Crystal & Symmetry & Case & Theory & Ionization potential [eV] \\
\hline
AgSbO(SeO3)2 & Cmcm & (100) surface, ending in Se over O, from the bulk band edges & HSE06 & 5.87 \\
In2IrO6 & P42/mnm & (101) surface, ending in InO over O, from the bulk band edges & HSE06 & 6.84 \\
BaB4O7 & Pnma & (001) surface, ending in 4 O over BaB4O3, from the bulk band edges & r²SCAN & 6.95 \\
V2O5 & Pnma & (011) surface, ending in O over V, from the bulk band edges & r2SCAN+rVV10 & 9.33 \\